First-principles data

crystal, space group, functional, remark, result
AgAlO6Ti2, No. 12, r2SCAN, -, D_calc 4.99 g/cm^3; formation energy with respect to competing phases 46 meV per atom; cohesive energy 6.11 eV per atom; total DOS at the Fermi energy 0.15 per eV per atom
Pd2V(001) slab, No. 62, r2SCAN, -, γ_surf 1.97 J m⁻²
CaFeO4Ru, No. 26, r2SCAN+U, the magnetic order is undecided, net magnetic moment μ 0.05 μ_B/atom
Co3HfMnSc, No. 160, r2SCAN+rVV10, -, volume 13.9 Å^3/atom